1. Si(110) with each topmost Si atom capped by a single H, band of the antisymmetric C-H stretch of CH3 bonded to Si (6 modes per cell) at the reacting site after the step Si-H* + SiMe3(NMe2) → Si-SiMe3* + HNMe2, slab model with a cell area of 1.3 nm²: r2SCAN+rVV10 (remark: the product may have lower forms) mean length of the stretching bonds 1.093 Å, Cartesian force constant between the bond's two atoms (along the bond) 30.3 eV/Å²